compound	system	functional	remark	O K-edge absorption onset shift relative to the same atom without the defect [eV]	change in oxygen K-edge X-ray absorption centroid energy from that of the same atom without the defect [eV]
amorphous InGaZnO4	O atom (neighbours Ga at 1.89 Å (which has 4 O), Zn at 2.00 Å (4 O), Zn at 2.12 Å (4 O), Zn at 2.13 Å (4 O); 2.41 Å from the defect) at an O vacancy (charge 0; the missing O was bonded to 1 In and 3 Zn; nearest metals In at 1.5 Å, Zn at 2.0 Å, Zn at 2.1 Å, Zn at 2.2 Å and Ga at 3.9 Å)	r2SCAN with a full core hole	such values missed their lab check; a learned potential made the glass	-0.09	-0.15